First-principles data

[DFT-r2SCAN] orthorhombic TiNb2WAl12 (space group Cmm2, #35), neutral Nb on the Al site (next to 8 Al, 1 Nb, 1 Ti and 2 W), periodic cell with 48 atoms: average nearest-neighbor outward relaxation at the defect site = 0.021 Å, maximum atomic displacement in the host lattice = 0.076 Å
[r2SCAN+D3(BJ)-ATM] triclinic V8GaC4 (space group P-1, #2), neutral C vacancy defect (site 1 of 2), periodic cell with 26 atoms: density of states within about 0.4 eV of the Fermi energy = 0.713 states/eV per atom